Computed values

germanium, substitutional Cu, at the measured lattice, charge -1, spin 1, about C3v symmetry, nucleus: Cu with 4 Ge at 2.31 to 2.35 Å, part of the defect and with the most spin / r2SCAN on HSE06 geometries (remark: transition-metal guests' couplings missed their lab check; the ground state is unsure; probably depends on the cell's size; sensitive to the k-mesh; much of the isotropic part may be the PAW potential's error; rough, as it's sensitive to the k-mesh; the orbital term is left out, and may be large) / A_iso(⁶³Cu): -34.6 MHz
corundum (aluminum(III) oxide), Al self-interstitial, net spin moment: 0 μB for charge +3, 1 μB for charge +2 / DFT-HSE06 (remark: one charge is never the lowest (negative U)) / transition level ε(+3/+2) measured from the VBM: 6.91 eV / transition level ε(+3/+2) measured down from the CBM: 1.20 eV
gaseous MgH(NEt2), name: (diethylamido)hydridomagnesium / ωB97X-D3(BJ) / centre-to-ligand Mg–H distance: 1.700 Å / Mg–N distance: 1.906 Å / H–Mg–N angle: 180 degrees
indium monophosphide [F4̄3m], ordered alloy formed by replacing 1 out of every 8 In atoms with Be, electrically neutral F4̄3m cell of In₇BeP₈, tensile test along [111], fully relaxed apart from the imposed strain / DFT-r2SCAN / true axial stress σt under 20.6% tensile strain: 10.8 GPa / true axial stress σt under 21.2% tensile strain: 10.3 GPa / true axial stress σt under 22.5% tensile strain: 8.77 GPa
hafnium(IV) silicate [I4₁/amd], pair made of a La-for-Hf substitution and a P-for-Si substitution, charge 0, atom: O with 1 P at 1.55 Å and 2 Hf at 2.20 to 2.30 Å, 1.5 Å from the defect / DFT-r2SCAN / ground-state partial charge on oxygen from Bader analysis: -1.48 e / O Bader charge variation ΔQ with respect to the perfect lattice: 0.00 e
fluorinated wurtzite ZnO(101̄0) with 11.9 F per nm², surface Zn atom (bonded to 2 O and F, and to Cl of the adsorbate; 1.2 Å below the adsorbate-free surface's top heavy atom) beside reacted SiMe3Cl (split into C3H9Si (on F) and Cl (on Zn)), areal coverage of 0.75 per square nanometer / HSE06 ΔSCF on r2SCAN+rVV10 geometries (remark: its lab check passed, but had no case like this; the surface is metastable, as it has a lower form; its calibration, in a metal, may not carry over; other products may be lower) / Zn 2p3/2 BE (vs. E_vac of the adsorbate-free surface, one-point calibration to experiment): 1028.37 eV
Si(100)-(2×1):F with F–Si–Si–F dimers, surface Si atom (bonded to F and 3 Si, and to N of the adsorbate; 1.2 Å below the adsorbate-free surface's top heavy atom) beside intact adsorbed Ti(NMe2)4, areal coverage of 0.85 per square nanometer / HSE06 ΔSCF on r2SCAN+rVV10 geometries (remark: its lab check passed, but had no case like this; partly dissociated, with a bond stretched by over 18%; at best metastable, as a reacted form is lower) / Si 2p3/2 BE (vs. E_vac of the adsorbate-free surface, one-point calibration to experiment): 106.94 eV / ΔBE(Si 2p3/2) vs. the substrate peak: 1.22 eV
(110) surface of CuCl, ligand transfer Cl* + Htfac → tfac* + HCl (tfac = trifluoroacetylacetonate), which hands tfac to a top Cu atom (originally bonded to 3 Cl), surface unit cell of 1.60 nm² / rev-vdW-DF2//r2SCAN+rVV10 (remark: r2SCAN+rVV10 missed its lab check on barriers; no saddle was found; the whole slab distorted, so it may not be the real surface) / energy barrier from the adsorbed state: 1.89 eV
gallium mononitride, pair made of a B-for-Ga substitution and a N self-interstitial, charge -1, Cs symmetry, local vibrational mode: the 6th highest of 10, in a phonon gap / DFT-r2SCAN / fraction of the mode's kinetic energy localized on the defect's N atom: 0.21 / fraction of the mode's kinetic energy on one N atom 1.65 Å from the defect B atom: 0.17 / fraction of the mode's kinetic energy localized on the defect's B atom: 0.15 / fraction of the mode's kinetic energy on one N atom 1.69 Å from the defect B atom: 0.11 / fraction of the mode's kinetic energy on one N atom 1.70 Å from the defect B atom: 0.10 / normalised kinetic energy distribution (KED) weight in the mode for a neighbouring N atom 1.48 Å away from the defect's N: 0.04
H_i close to the Si(001)–HfSiO₄ boundary, 0.1 Å into the amorphous HfSiO4 from interface 2, the lower (001) face of Si against HfSiO4, bonded to 2 Si at charge +1, bonded to 1 Si at charge -1 / DFT-HSE06 (remark: one site in one model; this method missed its lab check; includes rebonding) / configuration-coordinate difference ΔQ between the +1 and -1 charge states: 7.0 amu^½ Å
aluminium nitride, pair made of a Zr-for-Al substitution and a N self-interstitial, charge +1, spin 1/2, about C1 symmetry, nucleus: Al with 4 N at 1.85 to 1.87 Å, 2.7 Å from the atom with the most spin / PBEsol on HSE06 geometries / e²qQ/h of ²⁷Al: 8.35 MHz / net unpaired spin inside the atomic Voronoi polyhedron: 0.028 electrons
amorphous HfO2 with 6.7 OH per nm², O atom (bonded to C, and to Hf of the surface; accepting an H bond from O) of intact adsorbed HCHO, coverage 0.84 per nm² / r2SCAN ΔSCF on r2SCAN+rVV10 geometries (remark: not checked against measurements; one small patch, and a learned potential made the glass; at best metastable, as a reacted form is lower; a bond of the surface opens) / O 1s BE shift (reference: O attached to C in HCHO vapor): -3.37 eV / O 1s binding-energy shift excluding final-state relaxation, relative to O bound to C in gaseous HCHO: -1.15 eV / screening contribution to the O 1s binding energy shift with respect to O bound to C in gaseous HCHO: -2.22 eV